First-principles data

Crystal  System  Functional  Remark  Result
WZ Al0.67Sc0.33N(0001) between (0001)-oriented ruthenium plates with no voltage across them  8 cation planes thick, ordered alloy with zigzag chains of the rarer cation, hcp Ru strained to fit the film, abrupt single-domain model, at the interface that the polarization points toward  r²SCAN+rVV10  not checked against measurements  out-of-plane separation Δz between the film's outermost cations and the electrode's terminating plane 2.54 angstrom; electrode rumpling (first atomic layer) 0.18 angstrom; area-normalized Bader charge of the adjacent half-electrode -4.23 e/nm²; average atoms-in-molecules (AIM) charge q(N) of the film's outermost nitrogen -2.20 e; z(outermost N) − z(outermost cations) in the film (z pointing outward) -0.44 angstrom
metal-ferroelectric-metal stack of (111)-oriented Pca2_1 Hf0.5Zr0.5O2 and Mo(111) electrodes at zero bias  6 cation planes thick, ordered alloy, bcc Mo strained to fit the film, abrupt single-domain model, polarization counted from cubic fluorite, at the interface that the polarization points away from  r²SCAN+rVV10  not checked against measurements; the electrode is strained by up to 7.2%  out-of-plane separation Δz between the film's outermost cations and the electrode's terminating plane 2.52 angstrom; electrode rumpling (first atomic layer) 0.13 angstrom; area-normalized Bader charge of the adjacent half-electrode 2.55 e/nm²; average atoms-in-molecules (AIM) charge q(O) of the film's outermost oxygen -1.30 e; z(outermost O) − z(outermost cations) in the film (z pointing outward) 1.26 angstrom
ferroelectric Pca2_1 Hf0.5Zr0.5O2(111) film sandwiched between Ru(0001) electrodes under short-circuit conditions  6 cation planes thick, ordered alloy, at -1% biaxial strain, hcp Ru strained to fit the film, abrupt single-domain model, polarization counted from cubic fluorite, at the interface that the polarization points away from  r²SCAN+rVV10  not checked against measurements  out-of-plane separation Δz between the film's outermost cations and the electrode's terminating plane 2.93 angstrom; electrode rumpling (first atomic layer) 0.15 angstrom; area-normalized Bader charge of the adjacent half-electrode 1.44 e/nm²; average atoms-in-molecules (AIM) charge q(O) of the film's outermost oxygen -1.25 e; z(outermost O) − z(outermost cations) in the film (z pointing outward) 1.00 angstrom
short-circuited Pt(111)/wurtzite AlN(0001)/Pt(111) capacitor  10 cation planes thick, fcc Pt strained to fit the film, abrupt single-domain model, at the interface that the polarization points toward  r²SCAN+rVV10  not checked against measurements; an electrode reconstructed  out-of-plane separation Δz between the film's outermost cations and the electrode's terminating plane 2.37 angstrom; electrode rumpling (first atomic layer) 0.13 angstrom; area-normalized Bader charge of the adjacent half-electrode -6.86 e/nm²; average atoms-in-molecules (AIM) charge q(N) of the film's outermost nitrogen -2.35 e; z(outermost N) − z(outermost cations) in the film (z pointing outward) -0.60 angstrom
(001)-oriented ferroelectric HfO2 film (Pca2_1) sandwiched between short-circuited TaN(001) electrodes  8 cation planes thick, rock-salt TaN strained to fit the film, abrupt single-domain model, polarization counted from cubic fluorite, at the interface that the polarization points away from  r²SCAN+rVV10  not checked against measurements; the electrode is strained by up to 6.4%; an electrode reconstructed  out-of-plane separation Δz between the film's outermost cations and the electrode's terminating plane 3.04 angstrom; electrode rumpling (first atomic layer) 0.15 angstrom; area-normalized Bader charge of the adjacent half-electrode 2.57 e/nm²; average atoms-in-molecules (AIM) charge q(O) of the film's outermost oxygen -1.30 e; z(outermost O) − z(outermost cations) in the film (z pointing outward) 1.30 angstrom
WZ GaN(0001) between (0001)-oriented zirconium plates with no voltage across them  8 cation planes thick, hcp Zr strained to fit the film, single domain, at the interface that the polarization points away from  r²SCAN+rVV10  not checked against measurements; an electrode reconstructed; an interface reacted  out-of-plane separation Δz between the film's outermost cations and the electrode's terminating plane 2.18 angstrom; electrode rumpling (first atomic layer) 0.00 angstrom; area-normalized Bader charge of the adjacent half-electrode 27.65 e/nm²; average atoms-in-molecules (AIM) charge q(N) of the film's outermost nitrogen -1.91 e; z(outermost N) − z(outermost cations) in the film (z pointing outward) 3.47 angstrom
a shorted capacitor of wurtzite AlN (0001) between Ni-ended NiAl(001) electrodes  8 cation planes thick, CsCl-type NiAl strained to fit the film, abrupt single-domain model, at the interface that the polarization points away from  r²SCAN+rVV10  not checked against measurements; the electrode is strained by up to 6.0%  out-of-plane separation Δz between the film's outermost cations and the electrode's terminating plane 2.37 angstrom; electrode rumpling (first atomic layer) 0.09 angstrom; area-normalized Bader charge of the adjacent half-electrode 2.85 e/nm²; average atoms-in-molecules (AIM) charge q(N) of the film's outermost nitrogen -2.09 e; z(outermost N) − z(outermost cations) in the film (z pointing outward) 0.61 angstrom
tetragonal PbTiO3(001) film (space group P4mm) between two short-circuited RuO2-terminated SrRuO3(001) electrodes  13 cation planes thick, ending in PbO, cubic perovskite SrRuO3 strained to fit the film, abrupt single-domain model, at the interface that the polarization points toward  r²SCAN+rVV10  not checked against measurements  out-of-plane separation Δz between the film's outermost cations and the electrode's terminating plane 1.76 angstrom; electrode rumpling (first atomic layer) 0.10 angstrom; area-normalized Bader charge of the adjacent half-electrode -2.58 e/nm²; average atoms-in-molecules (AIM) charge q(O) of the film's outermost oxygen -1.17 e; z(outermost O) − z(outermost cations) in the film (z pointing outward) -0.27 angstrom
shorted BaTiO3-based FeCAP (P4mm phase, (001) orientation) with Rh(001) electrodes  17 cation planes thick, ending in BaO, fcc Rh strained to fit the film, abrupt single-domain model, at the interface that the polarization points away from  r²SCAN+rVV10  not checked against measurements  out-of-plane separation Δz between the film's outermost cations and the electrode's terminating plane 2.62 angstrom; electrode rumpling (first atomic layer) 0.32 angstrom; area-normalized Bader charge of the adjacent half-electrode 0.37 e/nm²; average atoms-in-molecules (AIM) charge q(O) of the film's outermost oxygen -1.21 e; z(outermost O) − z(outermost cations) in the film (z pointing outward) 0.38 angstrom
short-circuited WN(0001)/Pca2_1-Hf0.5Zr0.5O2(001)/WN(0001) heterostructure with each electrode terminated by its W plane  8 cation planes thick, ordered alloy, NiAs-type WN strained to fit the film, abrupt single-domain model, polarization counted from cubic fluorite, at the interface that the polarization points toward  r²SCAN+rVV10  not checked against measurements; the electrode is strained by up to 7.2%  out-of-plane separation Δz between the film's outermost cations and the electrode's terminating plane 2.62 angstrom; electrode rumpling (first atomic layer) 0.10 angstrom; area-normalized Bader charge of the adjacent half-electrode -0.36 e/nm²; average atoms-in-molecules (AIM) charge q(O) of the film's outermost oxygen -1.23 e; z(outermost O) − z(outermost cations) in the film (z pointing outward) 0.53 angstrom
a shorted capacitor of wurtzite Al0.67Sc0.33N (0001) between Al(111) electrodes  8 cation planes thick, ordered alloy with zigzag chains of the rarer cation, fcc Al strained to fit the film, abrupt single-domain model, with 1/3 F added for each outermost cation at its top interface, polarized away from the top interface, at the interface that the polarization points away from  r²SCAN+rVV10  not checked against measurements; an electrode reconstructed  out-of-plane separation Δz between the film's outermost cations and the electrode's terminating plane 3.25 angstrom; electrode rumpling (first atomic layer) 1.57 angstrom; area-normalized Bader charge of the adjacent half-electrode 8.32 e/nm²; average atoms-in-molecules (AIM) charge q(F) of the film's outermost fluorine -1.00 e; average atoms-in-molecules (AIM) charge q(N) of the film's outermost nitrogen -2.23 e; z(outermost F) − z(outermost cations) in the film (z pointing outward) 2.80 angstrom
wurtzite-phase AlN (0001) layer between two grounded C-terminated TaC (111) contacts  8 cation planes thick, rock-salt TaC strained to fit the film, abrupt single-domain model, at the interface that the polarization points toward  r²SCAN+rVV10  not checked against measurements  out-of-plane separation Δz between the film's outermost cations and the electrode's terminating plane 1.99 angstrom; electrode rumpling (first atomic layer) 0.00 angstrom; area-normalized Bader charge of the adjacent half-electrode -7.26 e/nm²; average atoms-in-molecules (AIM) charge q(N) of the film's outermost nitrogen -2.38 e; z(outermost N) − z(outermost cations) in the film (z pointing outward) -0.61 angstrom
shorted KNbO3-based FeCAP (P4mm phase, (001) orientation) with Ag(001) electrodes  16 cation planes thick, ending in NbO2 below and KO above, fcc Ag strained to fit the film, abrupt single-domain model, polarized toward the top interface, at the interface that the polarization points away from  r²SCAN+rVV10  not checked against measurements  out-of-plane separation Δz between the film's outermost cations and the electrode's terminating plane 2.71 angstrom; electrode rumpling (first atomic layer) 0.00 angstrom; area-normalized Bader charge of the adjacent half-electrode 0.73 e/nm²; average atoms-in-molecules (AIM) charge q(O) of the film's outermost oxygen -1.21 e; z(outermost O) − z(outermost cations) in the film (z pointing outward) 0.25 angstrom
short-circuited Pt(111)/wurtzite Al0.67Sc0.33N(0001)/Pt(111) capacitor  8 cation planes thick, ordered alloy with zigzag chains of the rarer cation, fcc Pt strained to fit the film, abrupt single-domain model, with 1/3 N removed and 1/3 O added for each outermost cation at its top interface, polarized toward the top interface, at the interface that the polarization points away from  r²SCAN+rVV10  not checked against measurements  out-of-plane separation Δz between the film's outermost cations and the electrode's terminating plane 2.57 angstrom; electrode rumpling (first atomic layer) 0.39 angstrom; area-normalized Bader charge of the adjacent half-electrode 0.57 e/nm²; average atoms-in-molecules (AIM) charge q(N) of the film's outermost nitrogen -1.83 e; z(outermost N) − z(outermost cations) in the film (z pointing outward) 0.49 angstrom
a shorted capacitor of wurtzite GaN (0001) between Cu(111) electrodes  8 cation planes thick, fcc Cu strained to fit the film, abrupt single-domain model, at the interface that the polarization points away from  r²SCAN+rVV10  not checked against measurements  out-of-plane separation Δz between the film's outermost cations and the electrode's terminating plane 2.58 angstrom; electrode rumpling (first atomic layer) 0.20 angstrom; area-normalized Bader charge of the adjacent half-electrode 3.59 e/nm²; average atoms-in-molecules (AIM) charge q(N) of the film's outermost nitrogen -1.51 e; z(outermost N) − z(outermost cations) in the film (z pointing outward) 0.73 angstrom
shorted PbTiO3-based FeCAP (P4mm phase, (001) orientation) with Pt(001) electrodes  9 cation planes thick, ending in PbO, fcc Pt strained to fit the film, abrupt single-domain model, at the interface that the polarization points toward  r²SCAN+rVV10  not checked against measurements  out-of-plane separation Δz between the film's outermost cations and the electrode's terminating plane 2.69 angstrom; electrode rumpling (first atomic layer) 0.05 angstrom; area-normalized Bader charge of the adjacent half-electrode -2.04 e/nm²; average atoms-in-molecules (AIM) charge q(O) of the film's outermost oxygen -1.16 e; z(outermost O) − z(outermost cations) in the film (z pointing outward) -0.45 angstrom